{"formula": "Ga8Si3GeO4", "sg": "C2", "case": "(100) in-plane biaxial strain of +3%, no out-of-plane cell relaxation", "xc": "PET-MAD-S 1.6 (machine-learned potential)", "energy relative to the unstrained structure [meV/atom]": 19.02, "⟨σ∥⟩ (tension positive) [GPa]": 5.793}
{"formula": "CaEuFe4Si4", "sg": "Cmmm", "case": "-1% biaxial strain in the (010) plane", "xc": "HSE06", "remark": "doubtful", "energy relative to the unstrained structure [meV/atom]": 1.624, "⟨σ∥⟩ (tension positive) [GPa]": -1.535}
{"formula": "C12H16CdN2S8", "sg": "C2/m", "case": "biaxial ε∥ = -1.6%, (010) plane", "xc": "r2SCAN+D3(BJ)", "energy relative to the unstrained structure [meV/atom]": 0.682, "⟨σ∥⟩ (tension positive) [GPa]": -0.462}
{"formula": "Cu3Au-type SnNi3", "case": "biaxial ε∥ = -1%, (001) plane", "xc": "SevenNet-l3i5 (machine-learned potential)", "energy relative to the unstrained structure [meV/atom]": 1.569, "⟨σ∥⟩ (tension positive) [GPa]": -1.981}
{"formula": "Cd3SbBr3", "sg": "Pm-3m", "case": "(111) in-plane biaxial strain of -3.6%, no out-of-plane cell relaxation", "xc": "PET-MAD-S 1.6 (machine-learned potential)", "energy relative to the unstrained structure [meV/atom]": 24.33, "⟨σ∥⟩ (tension positive) [GPa]": -4.181}
{"formula": "Cd2OTe", "sg": "I-42d", "case": "biaxial ε∥ = -1.5%, (100) plane", "xc": "PET-OMAD-S (machine-learned potential)", "energy relative to the unstrained structure [meV/atom]": 1.427, "⟨σ∥⟩ (tension positive) [GPa]": -0.588}
{"formula": "Mg3BeS2Se2", "sg": "R3m", "case": "(10-10) in-plane biaxial strain of -2.25%, no out-of-plane cell relaxation", "xc": "PET-OMAD-S (machine-learned potential)", "energy relative to the unstrained structure [meV/atom]": 9.604, "⟨σ∥⟩ (tension positive) [GPa]": -3.280}
{"formula": "TlSe-type GaInSe2", "case": "biaxial ε∥ = +3.6%, (001) plane", "xc": "optPBE-vdW", "energy relative to the unstrained structure [meV/atom]": 10.13, "⟨σ∥⟩ (tension positive) [GPa]": 1.619}
{"formula": "M-type LuTaO4", "sg": "C2/c", "case": "+2% biaxial strain in the (100) plane", "xc": "PET-OMat-S (machine-learned potential)", "energy relative to the unstrained structure [meV/atom]": 8.978, "⟨σ∥⟩ (tension positive) [GPa]": 5.580}
{"formula": "CaInF6", "sg": "Fm-3m", "case": "+3% biaxial strain in the (001) plane, other dimensions held", "xc": "r2SCAN", "remark": "doubtful", "energy relative to the unstrained structure [meV/atom]": 12.79}
{"formula": "Cd5SSeTe3", "sg": "Cm", "case": "(001) in-plane biaxial strain of +4.5%, no out-of-plane cell relaxation", "xc": "PBEsol", "remark": "doubtful: two programs disagree under PBEsol", "energy relative to the unstrained structure [meV/atom]": 33.34}
{"formula": "SrAg2SeTe", "sg": "P3m1", "case": "-3% biaxial strain in the (10-10) plane", "xc": "PBEsol", "energy relative to the unstrained structure [meV/atom]": 11.17, "⟨σ∥⟩ (tension positive) [GPa]": -2.349}
{"formula": "4H-ZnS", "case": "shear strain of +3.6% between the [0001] and [1-100] directions", "xc": "MACE-MPA-0 (machine-learned potential)", "energy relative to the unstrained structure [meV/atom]": 2.149, "shear stress component [GPa]": 0.947}
{"formula": "PbCaBa", "sg": "Pnma", "case": "biaxial ε∥ = -0.5%, (100) plane", "xc": "SevenNet-l3i5+D3(BJ) (machine-learned potential)", "energy relative to the unstrained structure [meV/atom]": 0.239, "⟨σ∥⟩ (tension positive) [GPa]": -0.207}
{"formula": "Cd4ZnS5", "sg": "I-4m2", "case": "-2.4% biaxial strain in the (001) plane, other dimensions held", "xc": "Stillinger-Weber (force field)", "energy relative to the unstrained structure [meV/atom]": 14.02, "⟨σ∥⟩ (tension positive) [GPa]": -4.130}
{"formula": "CrCa2P3", "sg": "P-1", "case": "(001) in-plane biaxial strain of -3%, no out-of-plane cell relaxation", "xc": "PET-OMAD-S (machine-learned potential)", "energy relative to the unstrained structure [meV/atom]": 12.55, "⟨σ∥⟩ (tension positive) [GPa]": -3.930}
{"formula": "Ni2GeO4", "sg": "Fd-3m", "case": "+3% uniaxial strain along [110], other dimensions held", "xc": "MACE-MPA-0 (machine-learned potential)", "energy relative to the unstrained structure [meV/atom]": 9.137, "stress along the uniaxial loading direction (positive for tension) [GPa]": 9.273}
{"formula": "HgCdSSe", "sg": "Ima2", "case": "biaxial ε∥ = +3%, (001) plane", "xc": "Stillinger-Weber (force field)", "energy relative to the unstrained structure [meV/atom]": 12.41, "⟨σ∥⟩ (tension positive) [GPa]": 2.422}
{"formula": "WCl6", "sg": "R-3", "case": "shear strain of +4.5% between the [1-100] and [11-20] directions", "xc": "r2SCAN+D3(BJ)", "energy relative to the unstrained structure [meV/atom]": 1.226, "shear stress component [GPa]": 0.341}
{"formula": "In2AgF7", "sg": "R-3m", "case": "-1.5% axial strain in the [0001] direction", "xc": "PET-OMAD-S (machine-learned potential)", "energy relative to the unstrained structure [meV/atom]": 1.083, "stress along the uniaxial loading direction (positive for tension) [GPa]": -1.750}
{"formula": "In7NAs6", "sg": "R3m", "case": "biaxial ε∥ = +1.6%, (0001) plane", "xc": "MACE-MPA-0 (machine-learned potential)", "energy relative to the unstrained structure [meV/atom]": 4.625, "⟨σ∥⟩ (tension positive) [GPa]": 1.647}
{"formula": "NbTiGe2Si2", "sg": "C2", "case": "-2.4% axial strain in the [010] direction", "xc": "PET-OMAD-S (machine-learned potential)", "energy relative to the unstrained structure [meV/atom]": 6.857, "stress along the uniaxial loading direction (positive for tension) [GPa]": -6.275}
{"formula": "gamma-TeO2", "sg": "P2_12_12_1", "case": "shear strain of +6.75% between the [010] and [100] directions", "xc": "r2SCAN", "energy relative to the unstrained structure [meV/atom]": 6.438, "shear stress component [GPa]": 1.925}
{"formula": "BiLuSr2O6", "sg": "C2/m", "case": "biaxial ε∥ = +0.8%, (010) plane", "xc": "PET-OMat-S (machine-learned potential)", "energy relative to the unstrained structure [meV/atom]": 1.529, "⟨σ∥⟩ (tension positive) [GPa]": 2.001}